{"formula": "Sc3IrIn3Si2", "sg": "P-62m", "xc": "r2SCAN", "real permittivity ε′ at 633 nm": 9.9, "dielectric loss factor ε″ at 633 nm wavelength": 21}